Within HSE, an isolated sheet of ordered GeSe0.5Te0.5 in Pmc21 (2 layers) (remark: doubtful: the cells may differ in a second way, such as a distortion that only some of them made, so their differences needn't come from the stated change) is found to have a theoretical direct band gap of 0.906 eV.

Within LDA, a Zn-on-N substitution in AgBC4N4 in P-43m (1 in 16) is found to have a net spin magnetisation per cell of 1 μB and a largest on-site spin moment of 1.416 μB.

Within GGA-PBEsol, a (110)-oriented slab of La-Ag-Zn compound La5AgZn4 (about 8 Å thick, with Au for the outermost Ag) is found to have a DOS near EF (about ±0.2 eV) of 0.968 states/eV per atom.

TiAl3Co2Cu4 in Amm2 was studied in GGA-PBEsol, where its theoretical band gap equals 0.00 eV.

Within SOGGA, the (010) surface of Sr2Ga2Al in C2/m (6.9 Å film) is found to have an electron work function of 3.05 eV.

Within GGA-PBEsol, the Y-Co-In-Ga compound Y4Co4InGa in P4/m is found to have a volume per atom of 18.4 Å3/atom.

Within sX-LDA, a (010) slab of beryllium mercury zinc telluride (BeHgZnTe3) in Imm2 (6.4 Å film) is found to have a theoretical band gap of 1.53 eV.

Within r2SCAN+D3(BJ)-ATM+SOC, a (100) slab of Mg-Zr-Sn compound MgZr2Sn in I4/mmm (4.3 Å film) is found to have a surface energy per unit area of 1.53 J/m2.

A (100) slab of lanthanum tin selenide (La2SnSe5) in Pbam (4.0 Å film) was studied in HISS+SOC, where its theoretical direct band gap equals 1.808 eV.

Within r²SCAN, a (100) slab of potassium copper vanadium selenide (K2CuVSe4) in Fddd (5.5 Å film) is found to have a theoretical band gap of 0.36 eV.

A Zn-on-In substitution in indium cobalt fluoride (InCoF6) in R-3 (1 in 4) was studied in GGA-PBEsol, where its DOS near EF (about ±0.4 eV) equals 0.473 states/eV per atom, its spin polarisation near the Fermi level equals -81.63 %, its net spin magnetisation per cell equals 17 μB and its largest on-site spin moment equals 3.142 μB.

Sn substituting for As (next to 1 As and 5 In) in InGaAs2 in Amm2 (1 in 24) was studied in PET-OMAD-S (machine-learned potential), where its energy of substitution equals 0.37 eV.

ordered CdSe0.8Te0.2 in I-4 was studied in HSE, where its lattice constant a equals 9.842 angstrom, its cell parameter along the c axis equals 6.229 angstrom, its theoretical density equals 5.535 g/cm^3, its mean NN distance equals 2.678 angstrom and its closest atom–atom distance equals 2.661 angstrom.

SnHf2S5Se in Cm was studied in HSE06+D3(BJ), where its theoretical band gap equals 1.37 eV.

In8TeSeS2 in Cm was studied in PBEsol+D3(BJ) (remark: doubtful: it includes the strain energy of another functional's geometry), where its ΔE_mix vs. C2/m In4TeS and C2/m In4SeS equals 6.887 meV/atom.

Within r2SCAN+D3(BJ), an isolated sheet of ZrHfS3Se in C2/m (1 layer) is found to have a theoretical direct band gap of 1.249 eV.

the V-Au compound VAu in P21/m was studied in GGA-PBEsol, where its DOS near EF (about ±0.2 eV) equals 0.776 states/eV per atom and its average electron speed at the Fermi level equals 3.197 10⁵ m/s.

Within HSE, a neutral vacant Hf site in ZrHfCS in R3m (28-atom cell, from the pure elements) (remark: doubtful: it includes the strain energy of another functional's geometry) is found to have a defect formation enthalpy ΔHf of 5.32 eV.

Within GGA-PBEsol, the Fe-Co-Al compound FeCo2Al8 in Immm (remark: not the ground state) is found to have a volume per atom of 13.5 Å3/atom.

Na substituting for Ca in Ca2PdZn4Si3 in P-4m2 (1 in 8) was studied in MACE-MPA-0 (machine-learned potential), where its energy of substitution equals 1.41 eV.

Within r²SCAN, the Ta-Cr-Rh compound Ta4CrRh in P2/m is found to have a theoretical band gap of 0.00 eV.

A (100) slab of strontium chromium manganese fluoride (SrCrMn2F8) in Cmmm (10.5 Å film) was studied in MS0 (remark: not the ground state), where its largest on-site spin moment equals 4.647 μB.

a CuSrO6I(11-20) slab in P312 (10.3 Å film) was studied in r²SCAN, where its conduction band minimum below the vacuum level equals 5.75 eV.

Within GGA-PBEsol, the Er-Ru-Sn compound ErRu2Sn in I4/mmm is found to have a net spin moment of 0.89 μB per atom.

Within GGA-PBEsol, Fe2BaP2O8 in R-3 is found to have a formation enthalpy of -2.19 eV atom⁻¹.

a B19 PtV(001) slab in Pmma (9.5 Å film) was studied in HSE, where its theoretical band gap equals 0.00 eV.

Within HSE, a (10-10) slab of manganese aluminum oxide (Mn2AlO6) in P-31m (8.1 Å film) (remark: doubtful: it includes the strain energy of another functional's geometry) is found to have a surface energy per unit area of 1.72 J/m2.

NbSeTe in R3m was studied in LDA, where its volume per atom equals 22.9 Å3/atom.

Within SG4, a neutral Ag vacancy in Sc4Pd2AgGa in R-3m (32-atom cell) is found to have a DOS near EF (about ±0.4 eV) of 0.782 states/eV per atom.

Within r2SCAN-L, a neutral vacant Pa site in protactinium phosphide (Pa3P4) in I-43d (28-atom cell) is found to have a DOS near EF (about ±0.4 eV) of 1.282 states/eV per atom.

Within r2SCAN+rVV10, InSn2SbSe5 in Cmc21 is found to have a compression modulus of 28 GPa.

Within GGA-PBEsol, tungsten chromium boride (W3CrB4) in Imm2 (remark: without LO-TO splitting) is found to have a highest-frequency Γ mode without LO–TO splitting of 707 cm^-1.